We ran GGA-PBEsol on N-phase sodium niobium oxide and found that its shear modulus G is 52 GPa and its Young's modulus E is 136 GPa. When HfScPb10CsO24 (Cm) is calculated with r2SCAN+rVV10, the theoretical density is 7.60 g cm⁻³, the E_hull (compound itself excluded from the hull) is 68 meV atom⁻¹ and the cohesive energy per atom is 4.43 eV atom⁻¹. We ran r²SCAN on Pa3Y2TlO12 (P-3m1) and found that its cell volume per atom is 13 Å3/atom. When In2Pd (Pm-3m) is calculated with r²SCAN, the compression modulus is 78 GPa. When a neutral O vacancy in high quartz (silicon dioxide) (in the oxygen-rich limit) is calculated with r²SCAN, the formation energy is 5.8 eV. When Hf6Sc2Ba9O23F2 (I4/mmm) is calculated with HSE, the computed smallest valence-to-conduction band separation at the same k-point is 4.42 eV. When a (001)-oriented surface of Nb4N5 (I4/m) is calculated with GGA-PBEsol, the surface energy per unit area is 1.4 J m-2. When a (0001)-oriented surface of Al13Hf7Sc15C28 (R3) is calculated with RPBE, the RPBE adsorption energy of C is 2.87 eV. We ran r²SCAN on a neutral Mn vacancy in Al5Co4Mn (P4/m) (in the manganese-rich limit) and found that its formation energy is 1.0 eV. We ran r²SCAN on HfScN2 (P4/nmm) and found that its compression modulus is 247 GPa. When the (001) surface of Zr4Nb4Si8Sb4Se3S (P4mm) is calculated with r²SCAN, the surface energy per unit area is 0.3 J m-2. When bismuth nickel oxide (BiNiO3) (R3) is calculated with r2SCAN+U, the theoretical density is 8.51 g cm⁻³ and the E_hull (compound itself excluded from the hull) is 37 meV atom⁻¹. When Sn2K2O3 (C2/m) is calculated with r2SCAN+rVV10, the net spin moment is 0.0 μ_B/atom. When magnesium orthovanadate (Mg3V2O8) (I-4) is calculated with r2SCAN+U, the shear modulus G is 52 GPa and the Young's modulus E is 136 GPa. When Zr4N (Cmce) is calculated with r²SCAN, the net spin moment is 0.0 μ_B/atom. When ScCsTe2 (I4/mcm) is calculated with r²SCAN, the formation energy per atom is -1.4 eV atom⁻¹. When a (010)-oriented surface of Zr4Sr4O11 (Pm) is calculated with r²SCAN (remark: perhaps lowered by a distortion), the surface energy per unit area is 1.1 J m-2. When Mg3SnMo6O16 (R-3m) is calculated with r²SCAN, the shear modulus G is 62 GPa and the Young's modulus E is 161 GPa. We ran r²SCAN on Zn7Mo16TcO56 (P1) and found that its cell volume per atom is 18 Å3/atom. Experimentally, AlP (zincblende, F-43m) has a smallest direct gap of 3.63 eV (at zone centre, extrapolated to 0 K). We ran r²SCAN on aluminium phosphide (AlP) (R-3) and found that its computed smallest valence-to-conduction band separation at the same k-point is 2.59 eV. We ran derived from a search for surface states (r2SCAN+rVV10) on Al3AsS3 (Pmn21) and found that its fraction of the bulk semilocal band gap retained at the surface is 99 %. When Bi2CaO5 (Pbca) is calculated with HSE, the computed energy gap is 1.7 eV. When a neutral Ni vacancy in Pt6Ni2CoTi3 (P4/mmm) (in the nickel-rich limit) is calculated with r²SCAN, the formation energy is 1.5 eV. When SnCd15Hg8Se8S16 (P1) is calculated with r2SCAN+rVV10, the cell volume per atom is 26 Å3/atom. We ran GGA-PBEsol on Hf3Li2N4 (R-3m) and found that its net spin moment is 0.0 μ_B/atom. We ran r2SCAN+rVV10 on CrSiTeO8 (P-1) and found that its theoretical density is 3.71 g cm⁻³, its E_hull (compound itself excluded from the hull) is 60 meV atom⁻¹ and its cohesive energy per atom is 4.84 eV atom⁻¹. When GaNi2Si2 (P4/mmm) is calculated with r²SCAN, the theoretical density is 6.46 g cm⁻³, the cohesive energy per atom is 4.62 eV atom⁻¹ and the D(EF) is 0.187 per eV per atom. When SnFe2Se5 (P21/c) is calculated with r2SCAN+rVV10, the cell volume per atom is 19 Å3/atom. We ran r²SCAN on Hf3Os2AuBi (I4/mmm) (remark: with spin-orbit coupling) and found that its E_hull (compound itself excluded from the hull) is 92 meV atom⁻¹. When ScCo2Ge (Fm-3m) is calculated with r²SCAN, the formation energy per atom is -0.4 eV atom⁻¹. When NaMn11Ge11O36C (P1) is calculated with HSE (remark: the magnetic order is undecided), the net spin moment is 0.1 μ_B/atom. When As2TeSe2 (C2/m) is calculated with r2SCAN+rVV10, the formation energy per atom is -0.1 eV atom⁻¹.